First-principles data

(0001) surface of fluorinated α-Al2O3, 10.2 F atoms/nm², reaction Al* + 3 F* + TMEDA(g) → Al vacancy + AlF3(TMEDA)(g) (TMEDA = tetramethylethylenediamine) at a top Al atom (originally bonded to 3 F and 3 O), in a rebuilt form of the surface, 1.37 nm² cell by ωB97M-V//r2SCAN+rVV10 (remark: not checked against measurements; the starting site has a lower form; the surface has many rebuilt forms, and lower ones may exist) -> overall reaction energy per atom removed 2.34 eV
InF3 (01-12) surface, reaction In* + 3 F* + 2 HCl(g) → In vacancy + InFCl2(g) + 2 HF(g) at a top In atom (originally bonded to 6 F), 1.17 nm² cell by rev-vdW-DF2//r2SCAN+rVV10 (remark: r2SCAN+rVV10 missed its lab check on which materials etch) -> overall reaction energy per atom removed 3.09 eV
LaF3 (0001) surface, reaction La* + 3 F* + 3 HCl(g) → La vacancy + LaCl3(g) + 3 HF(g) at a top La atom (originally bonded to 9 F), 1.33 nm² cell by RPBE//r2SCAN+rVV10 (remark: r2SCAN+rVV10 missed its lab check on which materials etch) -> overall reaction energy per atom removed 3.37 eV
LiF (100) surface, reaction Li* + F* + CO(g) → Li vacancy + LiF(CO)(g) at a top Li atom (originally bonded to 5 F), 1.18 nm² cell by r2SCAN+rVV10 (remark: not checked against measurements) -> overall reaction energy per atom removed 3.78 eV
fluorinated rutile SnO2(110), with 9.3 F per nm², reaction Sn* + 4 F* + 2 Hhfac(g) → Sn vacancy + SnF2(hfac)2(g) + 2 HF(g) at a top Sn atom (originally bonded to 5 O and 1 F), 1.29 nm² cell by RPBE//r2SCAN+rVV10 (remark: r2SCAN+rVV10 missed its lab check on which materials etch; sensitive to the slab's thickness) -> overall reaction energy per atom removed 2.74 eV
fluorinated bixbyite In2O3(111), with 3.4 F per nm², reaction In* + 3 F* + Al(CH3)3(g) → In vacancy + InF2(CH3)(g) + AlF(CH3)2(g) at a top In atom (originally bonded to 3 O and 3 F), 1.78 nm² cell by ωB97M-V//r2SCAN+rVV10 (remark: r2SCAN+rVV10 missed its lab check on which materials etch) -> overall reaction energy per atom removed 4.90 eV
F-terminated m-ZrO2(-111) (18.0 F nm⁻²), reaction Zr* + 4 F* + 4 Zn(C2H5)2(g) → Zr vacancy + Zr(C2H5)4(g) + 4 ZnF(C2H5)(g) at a top Zr atom (originally bonded to already come out onto the surface, 6.4 Å from its site, and has 6 F), in a rebuilt form of the surface, 1.33 nm² cell by r2SCAN+rVV10 (remark: this method missed its lab check on which materials etch; the surface has many rebuilt forms, and lower ones may exist; the surface is metastable, as it has a lower form) -> overall reaction energy per atom removed 7.55 eV
solid HfF4 (C2/c), etch reaction HfF4(s) + CH3OH(g) → HfF3(OCH3)(g) + HF(g) by ωB97M-V//r2SCAN+rVV10 (remark: only r2SCAN+rVV10 has a lab check's verdict) -> overall reaction energy per atom removed 3.10 eV
solid NiCl2 (R-3m), etch reaction NiCl2(s) + HCOOH(g) → NiCl(HCOO)(g) + HCl(g) by HSE06-D3(BJ)//r2SCAN+rVV10 (remark: only r2SCAN+rVV10 has a lab check's verdict) -> overall reaction energy per atom removed 2.82 eV
solid YF3 (Pnma), etch reaction YF3(s) + TMEDA(g) → YF3(TMEDA)(g) (TMEDA = tetramethylethylenediamine) by rev-vdW-DF2//r2SCAN+rVV10 (remark: only r2SCAN+rVV10 has a lab check's verdict) -> overall reaction energy per atom removed 1.98 eV
GaF3(01-12) with a single extra GaF3 formula unit, reaction Ga* + 3 F* + 2 Sn(acac)2(g) → GaF(acac)2(g) + 2 SnF(acac)(g) at the added Ga atom (originally bonded to 6 F), 2.01 nm² cell by RPBE//r2SCAN+rVV10 (remark: r2SCAN+rVV10 missed its lab check on which materials etch) -> overall reaction energy per atom removed -0.63 eV
SnF4 (001) surface, reaction Sn* + 4 F* + pyridine(g) → Sn vacancy + SnF4(py)(g) (py = pyridine) at a top Sn atom (originally bonded to 6 F), 1.65 nm² cell by HSE06-D3(BJ)//r2SCAN+rVV10 (remark: not checked against measurements) -> overall reaction energy per atom removed 2.71 eV
β-ZrF4(100), reaction Zr* + 4 F* + 2 Hdmae(g) → Zr vacancy + ZrF2(dmae)2(g) + 2 HF(g) (dmae = 2-dimethylaminoethoxide) at a top Zr atom (originally bonded to 6 F), 1.54 nm² cell by RPBE//r2SCAN+rVV10 (remark: r2SCAN+rVV10 missed its lab check on which materials etch) -> overall reaction energy per atom removed 1.40 eV
fluorinated monoclinic HfO2(-111), with 18.3 F per nm², reaction Hf* + 4 F* + Hacnac(g) → Hf vacancy + HfF3(acnac)(g) + HF(g) (acnac = 4-iminopent-2-en-2-olate) at a top Hf atom (originally bonded to already come out onto the surface, 6.3 Å from its site, and has 6 F), in a rebuilt form of the surface, 1.31 nm² cell by ωB97M-V//r2SCAN+rVV10 (remark: r2SCAN+rVV10 missed its lab check on which materials etch; the surface has many rebuilt forms, and lower ones may exist; the surface is metastable, as it has a lower form) -> overall reaction energy per atom removed 2.64 eV
α-AlF3(01-12) at its fivefold site, reaction Al* + 3 F* + 2 SiBr4(g) → Al vacancy + AlFBr2(g) + 2 SiFBr3(g) at a top Al atom (originally bonded to 5 F), 1.92 nm² cell by RPBE//r2SCAN+rVV10 (remark: r2SCAN+rVV10 missed its lab check on which materials etch) -> overall reaction energy per atom removed 2.71 eV
fluorinated wz-ZnO(10-10), 11.9 F nm⁻², reaction Zn* + 2 F* + 2 N2H4(g) → Zn vacancy + ZnF2(N2H4)2(g) at a top Zn atom (originally bonded to 4 F and 1 O), 1.34 nm² cell by RPBE//r2SCAN+rVV10 (remark: not checked against measurements; the surface is metastable, as it has a lower form) -> overall reaction energy per atom removed 0.10 eV
δ-ZnCl2(100), reaction Zn* + 2 Cl* + CH3CN(g) → Zn vacancy + ZnCl2(CH3CN)(g) at a top Zn atom (originally bonded to 4 Cl), 1.82 nm² cell by RPBE//r2SCAN+rVV10 (remark: not checked against measurements) -> overall reaction energy per atom removed 0.82 eV
fluorinated β-Ga2O3(010) with 11.6 F/nm², reaction Ga* + 3 F* + SiH4(g) → Ga vacancy + GaHF2(g) + SiH3F(g) at a top Ga atom (originally bonded to 3 F and 2 O), 1.37 nm² cell by r2SCAN+rVV10 (remark: this method missed its lab check on which materials etch; the surface is metastable, as it has a lower form) -> overall reaction energy per atom removed 4.13 eV
clean anatase TiO2(101), reaction Ti* + 4 HCOOH(g) → Ti vacancy holding 4 H + Ti(HCOO)4(g) at a top Ti atom (originally bonded to 5 O), 1.55 nm² cell by ωB97M-V//r2SCAN+rVV10 (remark: r2SCAN+rVV10 missed its lab check on which materials etch; the last uptake includes an O atom's return to its site) -> overall reaction energy per atom removed -0.54 eV
CaF2 (111) surface, reaction Ca* + 2 F* + NH3(g) → Ca vacancy + CaF2(NH3)(g) at a top Ca atom (originally bonded to 7 F), 1.52 nm² cell by r2SCAN+rVV10 (remark: not checked against measurements) -> overall reaction energy per atom removed 5.59 eV
HfF4(100) with a single extra HfF4 formula unit, reaction Hf* + 4 F* + 4 HCl(g) → HfCl4(g) + 4 HF(g) at the added Hf atom (originally bonded to 6 F), 1.52 nm² cell by rev-vdW-DF2//r2SCAN+rVV10 (remark: r2SCAN+rVV10 missed its lab check on which materials etch) -> overall reaction energy per atom removed 2.22 eV
β-PbF2 (111) facet, reaction Pb* + 2 F* + Sn(acac)2(g) → Pb vacancy + PbF(acac)(g) + SnF(acac)(g) at a top Pb atom (originally bonded to 7 F), 1.35 nm² cell by ωB97M-V//r2SCAN+rVV10 (remark: r2SCAN+rVV10 missed its lab check on which materials etch; the vacancy's form may be peculiar to r2SCAN+rVV10) -> overall reaction energy per atom removed 2.33 eV
amorphous HfOF2, reaction Hf* + 4 F* + Al(CH3)3(g) → Hf vacancy + HfF3(CH3)(g) + AlF(CH3)2(g) at a top Hf atom (originally bonded to 6 F), 1.39 nm² cell by HSE06-D3(BJ)//r2SCAN+rVV10 (remark: r2SCAN+rVV10 missed its lab check on which materials etch; one site of one small amorphous model) -> overall reaction energy per atom removed 2.66 eV
solid ScF3 (Pm-3m), etch reaction ScF3(s) + 2 Hacac(g) → ScF(acac)2(g) + 2 HF(g) by rev-vdW-DF2//r2SCAN+rVV10 (remark: only r2SCAN+rVV10 has a lab check's verdict) -> overall reaction energy per atom removed 2.28 eV
solid MgCl2 (R-3m), etch reaction MgCl2(s) + NH3(g) → MgCl(NH2)(g) + HCl(g) by RPBE//r2SCAN+rVV10 (remark: only r2SCAN+rVV10 has a lab check's verdict) -> overall reaction energy per atom removed 2.98 eV
MgF2 (110) surface, reaction Mg* + 2 F* + 2 Hhfac(g) → Mg vacancy + Mg(hfac)2(g) + 2 HF(g) at a top Mg atom (originally bonded to 5 F), 1.58 nm² cell by r2SCAN+rVV10 (remark: this method missed its lab check on which materials etch) -> overall reaction energy per atom removed 4.31 eV
CuCl2 (001) surface, reaction Cu* + 2 Cl* + 2 N2H4(g) → Cu vacancy + CuCl2(N2H4)2(g) at a top Cu atom (originally bonded to 4 Cl), 1.67 nm² cell by rev-vdW-DF2//r2SCAN+rVV10 (remark: not checked against measurements; a lower magnetic state may exist; its electronic state is in doubt) -> overall reaction energy per atom removed 0.52 eV
clean h-La2O3(0001), reaction La* + 3 Hhfac(g) → La vacancy holding 3 H + La(hfac)3(g) at a top La atom (originally bonded to 6 O), 1.20 nm² cell by ωB97M-V//r2SCAN+rVV10 (remark: r2SCAN+rVV10 missed its lab check on which materials etch) -> overall reaction energy per atom removed -2.49 eV
bulk Cu (Fm-3m), etch reaction Cu(s) + 2 H(Me2amd)(g) → Cu(Me2amd)2(g) + H2(g) (Me2amd = N,N'-dimethylacetamidinate) by rev-vdW-DF2//r2SCAN+rVV10 (remark: only r2SCAN+rVV10 has a lab check's verdict) -> overall reaction energy per atom removed 2.14 eV
NiF2 (110) surface, reaction Ni* + 2 F* + CH4(g) → Ni vacancy + NiF(CH3)(g) + HF(g) at a top Ni atom (originally bonded to 5 F), 1.20 nm² cell by HSE06-D3(BJ)//r2SCAN+rVV10 (remark: r2SCAN+rVV10 missed its lab check on which materials etch) -> overall reaction energy per atom removed 6.37 eV